DFT results

| formula | symmetry | method | calculated energy band gap [eV] |
|---|---|---|---|
| cubic Ba1 Sn1 Sr1 | F-43m | HSE06 | 0.7 |
| orthorhombic Ag1 Br4 K2 Rb1 | Cmcm | HSE06 | 4.2 |
| Rb2HfTeO6 | Fm-3m | HSE06 | 4.0 |
| monoclinic Cr1 Cs2 Na1 O4 | P21 | HSE06 | 2.4 |
| triclinic Fe4 Mg1 O16 P4 | P-1 | HSE06 | 2.5 |
| Ag2IF·H2O | P21 | HSE06 | 2.2 |
| monoclinic F4 K2 O2 Ru1 | C2/m | HSE06 | 3.1 |
| cubic Cd1 Cr4 Mn1 Se8 | F-43m | HSE06 | 1.1 |